Computed values

Q: What does LDA (charged gate) give for CN|Si1Ge2Si1|H at +0.5% strain with 16×10¹² electrons per cm²?
A: The V_gate is -2.22 V and the capacitive equivalent thickness is 1.75 nm.